First-principles data

crystal  symmetry  system  functional  remark  formation energy [eV]
monoclinic Zr8C3N5  Cm, No. 8  neutral nitrogen vacancy (V_{N}) (site 4 of 5), 48-atom host supercell, chemical potentials taken from the elemental phases  PET-OMAD-S (machine-learned potential)  -  3.42
orthorhombic In2Al2NP3  Pmm2, No. 25  neutral aluminum vacancy (V_{Al}), 32-atom host supercell, chemical potentials taken from the elemental phases  HSE06  doubtful: it includes the strain energy of another functional's geometry  6.19
monoclinic Hf4TaNb3N8  Pm, No. 6  neutral tantalum-on-niobium antisite defect (Ta_{Nb}) (site 3 of 3), 32-atom host supercell, chemical potentials taken from the elemental phases  PBEsol  -  0.11
monoclinic TaWMo2N4  C2, No. 5  neutral molybdenum vacancy (V_{Mo}) (site 2 of 2), 24-atom host supercell, chemical potentials taken from the elemental phases  HSE06  doubtful: it includes the strain energy of another functional's geometry  -1.83
ScOBr  -  neutral Br vacancy in a sheet, 24-atom cell, from the pure elements  LDA  doubtful: it includes the strain energy of another functional's geometry  4.19
hexagonal MgCdZnO3  P63mc, No. 186  neutral zinc-on-magnesium antisite defect (Zn_{Mg}), 48-atom host supercell, chemical potentials taken from the elemental phases  r2SCAN  -  2.43
cubic TiRuCoGe  F-43m, No. 216  neutral ruthenium vacancy (V_{Ru}), 32-atom host supercell, chemical potentials taken from the elemental phases  PET-OMat-S (machine-learned potential)  -  0.74
SrTiO3  R-3c  neutral O vacancy, 40-atom cell, from the pure elements  r2SCAN  -  5.77
orthorhombic Sc3SeS2  Immm, No. 71  neutral selenium vacancy (V_{Se}), 30-atom host supercell, chemical potentials taken from the elemental phases  optPBE-vdW  doubtful: it includes the strain energy of another functional's geometry  3.30
Ga7PSb6  P1  neutral Ga vacancy (site 6 of 7), 28-atom cell, from the pure elements  r2SCAN  -  2.37
CuPS  Pnma  neutral S interstitial, 24-atom cell, from the pure elements  LDA  doubtful: it includes the strain energy of another functional's geometry  1.01
cubic Nb2VMo  F-43m, No. 216  neutral molybdenum-on-niobium antisite defect (Mo_{Nb}) (next to 4 Mo and 4 Nb), 32-atom host supercell, chemical potentials taken from the elemental phases  AM05  doubtful: it includes the strain energy of another functional's geometry  -0.20
tetragonal Ti2FeRh5B2  P4/mbm, No. 127  neutral boron-on-iron antisite defect (B_{Fe}), 40-atom host supercell, chemical potentials taken from the elemental phases  r²SCAN+rVV10  doubtful: it includes the strain energy of another functional's geometry  0.11
triclinic Ge3Sb2Se3Te3  P1, No. 1  neutral germanium vacancy (V_{Ge}) (site 2 of 3), 33-atom host supercell, chemical potentials taken from the elemental phases  rVV10  -  1.37
orthorhombic Yb5Ag3  Fmmm, No. 69  neutral ytterbium vacancy (V_{Yb}) (site 3 of 3), 32-site supercell, μ_Yb at the Yb-rich limit  PET-OMat-S (machine-learned potential)  doubtful: it relaxed to a cell whose proportions differ from the given one's by over 8%  1.62
Ti2CrCo  P4/mmm  neutral Ti vacancy, 32-atom cell, from the pure elements  r2SCAN  -  1.41